compound  case  method  remark  Bader charge on Ru in the ground state [e]  Q_Bader of Ru (final state, incl. core-hole charge) [e]
Ru(0001)-p(2×2)-O (θ = 1/4, hcp sites)  surface Ru atom (bonded to O and 9 Ru, and to Si of the adsorbate; 1.2 Å below the adsorbate-free surface's top heavy atom) beside intact adsorbed Si2Cl6, coverage 0.99 × 10¹⁴ cm⁻²  r2SCAN on r2SCAN+rVV10 geometries  at best metastable, as a reacted form is lower  0.01  -0.29